First-principles data

| Crystal | Symmetry | Method | Result |
|---|---|---|---|
| MgPuF5 | C2/c | r2SCAN+U | calculated band gap 2.1 eV |
| Ti8RhCu3 | P4/mmm, no. 123 | r2SCAN meta-GGA | width of hyperbolic range 0.00 eV; mean interband ε2 from 800 to 2500 nm 43 |
| Ba4BiSbO | I4mm, no. 107 | r2SCAN shifted to the HSE06 gap + SOC | refractive index at 589 nm (across c) 3.49; refractive index at 589 nm (along c) 3.70 |
| Tb2Ni2In | Cmmm, no. 65 | r2SCAN meta-GGA | volume 20 Å³/atom |
| FrNiBr3 | P63/mmc, no. 194 | HSE06 hybrid DFT | calculated least direct gap 3.70 eV; calculated band gap with spin-orbit coupling 3.56 eV |
| BaCuSn2S4 | Cmcm, no. 63 | r2SCAN meta-GGA | interband ε2 (3 eV) 11; interband ε2 (5 eV) 8.4 |
| MgAg2Au9 | P4/mmm | r2SCAN meta-GGA | interband ε2 (3 eV) 8.6; interband ε2 (5 eV) 4.2 |
| BiPd2O4 | I41/a, no. 88 | r2SCAN meta-GGA | nearest neighbours (Pd–O) 2.00 Å; nearest neighbours (Bi–O) 2.39 Å |
| Ta2NbB4 | Immm, no. 71 | r2SCAN meta-GGA | bulk modulus 301 GPa |
| V2CrCoIr2Al2 | P-4m2, no. 115 | r2SCAN meta-GGA | electrons per atom (filled shells, Ir 5d) 8.0; band centre from the Fermi level (filled shells, Ir 5d) -4.07 eV; electrons per atom (filled shells, Al 3p) 2.5; band centre from the Fermi level (filled shells, Al 3p) -4.14 eV |
| C16H17NO2S | P-1 | r2SCAN+rVV10 | electrons per atom (filled shells, N 2p) 3.9; band centre from the valence band top (filled shells, N 2p) -4.57 eV; electrons per atom (filled shells, S 3p) 1.5; band centre from the valence band top (filled shells, S 3p) -7.08 eV |
| GdRh3Si2 | P6/mmm | r2SCAN meta-GGA | absorption of a small sphere in water (400 to 700 nm) 20 μm²/μm³; absorption of a small sphere in water (700 to 1350 nm) 3.6 μm²/μm³ |